DFT results

Q: What does DFT-PBE give for GeSi2O6 in C2, No. 5?
A: The mean electron effective mass is 0.54 m_e.